Calculated properties

orthorhombic La4SiN2 in #63 by DFT-r2SCAN → 2p-projected electron count per N site in the occupied bands 3.9, occupied N 2p band centre relative to E_F -2.83 eV
orthorhombic YNiGaAl3 intermetallic in #63 by DFT-r2SCAN → 4d-projected electron count per Y site in the occupied bands 2.4, occupied Y 4d band centre relative to E_F -2.54 eV, 3d-projected electron count per Ni site in the occupied bands 8.9, occupied Ni 3d band centre relative to E_F -2.52 eV, 4s-projected electron count per Ga site in the occupied bands 1.1, occupied Ga 4s band centre relative to E_F -6.56 eV
orthorhombic MoCrAs2 (molybdenum chromium arsenide) in #44 by DFT-r2SCAN → 4d-projected electron count per Mo site in the occupied bands 5.4, occupied Mo 4d band centre relative to E_F -2.76 eV, 3d-projected electron count per Cr site in the occupied bands 5.1, occupied Cr 3d band centre relative to E_F -2.22 eV, 4s-projected electron count per As site in the occupied bands 1.5, occupied As 4s band centre relative to E_F -11.93 eV
orthorhombic BaCu2SnSe4 (BCTSe) in #40 by r2SCAN+rVV10 → 5p-projected electron count per Sn site in the occupied bands 2.1, 4p-projected electron count per Se site in the occupied bands 4.9, occupied Se 4p band centre relative to the VBM -3.19 eV
La3Rh2Cu2Ge4 in Immm by DFT-r2SCAN → 3d-projected electron count per Cu site in the occupied bands 9.7, occupied Cu 3d band centre relative to E_F -3.41 eV, 4s-projected electron count per Ge site in the occupied bands 1.4, occupied Ge 4s band centre relative to E_F -8.94 eV, 4p-projected electron count per Ge site in the occupied bands 3.0, occupied Ge 4p band centre relative to E_F -2.89 eV
tetragonal ScFe2Ga2C (scandium iron gallium carbide) in #123 by DFT-r2SCAN → 4p-projected electron count per Ga site in the occupied bands 2.4, occupied Ga 4p band centre relative to E_F -3.61 eV, 2p-projected electron count per C site in the occupied bands 3.4, occupied C 2p band centre relative to E_F -4.74 eV
orthorhombic lanthanum rhodate by DFT-r2SCAN → 5d-projected electron count per La site in the occupied bands 1.1, occupied La 5d band centre relative to the VBM -4.34 eV, 4f-projected electron count per La site in the occupied bands 0.2, occupied La 4f band centre relative to the VBM -3.03 eV, 4d-projected electron count per Rh site in the occupied bands 7.3, occupied Rh 4d band centre relative to the VBM -2.75 eV
trigonal FrK2I3 (francium potassium iodide) in #164 by r2SCAN+rVV10 → 3p-projected electron count per K site in the occupied bands 6.0, occupied K 3p band centre relative to the VBM -12.26 eV, 5p-projected electron count per I site in the occupied bands 5.7, occupied I 5p band centre relative to the VBM -0.52 eV
rhombohedral LiTaO3 (lithium tantalate) in #160 by DFT-r2SCAN → 5d-projected electron count per Ta site in the occupied bands 2.4, occupied Ta 5d band centre relative to the VBM -3.95 eV, 2p-projected electron count per O site in the occupied bands 5.0, occupied O 2p band centre relative to the VBM -2.54 eV
hexagonal Hf3NiRh2Al3 intermetallic in #189 by DFT-r2SCAN → 3p-projected electron count per Al site in the occupied bands 2.4, occupied Al 3p band centre relative to E_F -3.12 eV
orthorhombic Sc4GaAlO (scandium gallium aluminum oxide) in #63 by DFT-r2SCAN → 3p-projected electron count per Al site in the occupied bands 2.8, occupied Al 3p band centre relative to E_F -1.65 eV, 2p-projected electron count per O site in the occupied bands 4.9, occupied O 2p band centre relative to E_F -6.87 eV
triclinic LaAgW2O8 (silver lanthanum tungstate) in #2 by DFT-r2SCAN → 5d-projected electron count per W site in the occupied bands 3.1, occupied W 5d band centre relative to the VBM -5.49 eV, 2p-projected electron count per O site in the occupied bands 4.8, occupied O 2p band centre relative to the VBM -3.87 eV